DFT results

- KNa$_{5}$S$_{6}$ (space group #38), neutral Na antisite on the S site (NaS) (site 1 of 2), 36-atom supercell: DFT (LDA) average nearest-neighbor outward relaxation at the defect site -1.534 Å, largest host-atom relaxation distance 1.535 Å
- Ru$_{2}$Ir (space group #71): DFT-PBE cell volume per atom 14.0 Å^3/atom
- SnGeO4 (space group Cmmm), (010) surface, 13.3 Å film: hybrid DFT (HSE06) ionization potential 8.58 eV
- wurtzite BP, (10$\bar{1}$0) slab, slab thickness = 8.3 Å: DFT (LDA) conduction band minimum below the vacuum level 4.69 eV
- Bi$_{3}$SbS$_{3}$Te$_{3}$ (space group #8): DFT-PBE hole effective mass (harmonic mean over directions) 0.297 m0
- TiMoC (space group #156): DFT-PBE formation energy from the elements -0.50 eV/atom
- kesterite-type Cu$_{2}$ZnSiSe$_{4}$, substitutional Al impurity at the Zn site (AlZn), sublattice concentration 1/4: r2SCAN+D3(BJ)-ATM substitution energy 1.12 eV
- Fe$_{3}$Co$_{2}$Ni (space group #123), neutral Co antisite on the Ni site (CoNi), 24-atom supercell: DFT (r2SCAN) electronic DOS in a window of about ±0.4 eV centered on the Fermi energy 0.689 states/eV per atom, near-E$_{F}$ spin polarization -61.43 %, net magnetic moment of the simulation cell (spin only) 53.8 μ_B, highest spin magnetic moment among all atomic sites 2.989 μ_B